{"compound": "low-density a-InGaZnO4 model with ρ = 5.53 g·cm⁻³", "system": "Zn atom (neighbours O at 1.91, 1.99 and 1.99 Å; nearest metal Zn at 2.79 Å; 2.22 Å from the defect) at an O vacancy (charge +1; the missing O was bonded to 3 In and 1 Zn; nearest metals In at 1.9 Å, Zn at 2.2 Å, In at 2.5 Å, In at 2.8 Å and In at 2.9 Å)", "method": "r2SCAN", "remark": "a learned potential made the glass; this form is never the stable one in HSE06", "site-projected s spin magnetisation (PAW sphere) [electrons]": 0.038, "p-electron spin moment of the atom within its PAW sphere [electrons]": 0.041, "nd↑ − nd↓ in the atom's PAW sphere [electrons]": 0.015}